DFT results

amorphous InGaZnO4, O atom (neighbours Ga at 1.88 Å (which has 4 O), Zn at 1.97 Å (4 O), In at 2.06 Å (4 O); 2.78 Å from the defect) at an O vacancy (charge +2; the missing O was bonded to 3 In and 1 Ga; nearest metals Ga at 2.1 Å, In at 2.3 Å, In at 2.4 Å, In at 2.5 Å and Zn at 3.1 Å) | LAK with a full core hole on r2SCAN geometries (remark: such values missed their lab check; a learned potential made the glass; includes a lasting rearrangement of the glass) | change in oxygen K-edge X-ray absorption onset energy from that of the same atom without the defect -0.18 eV | centre-of-gravity shift of the O K-edge absorption spectrum with respect to the same atom in the defect-free cell 0.12 eV